With r2SCAN, we obtain for HfTaW2Si2 [Fmm2, no. 42] an electrical resistivity at 300 K of 52.6 uOhm cm. With PBEsol, we obtain for Ta2RuAl [Immm] an electrical resistivity at 300 K of 24.9 uOhm cm.